Simulation summary

Calculations on a sheet of LaLu3Te12 with DFT (PBE) (remark: doubtful: the cell and its end members may not have kept one structure) yield an energy of mixing from LaTe3 and LuTe3 as such sheets of 7.825 meV/atom.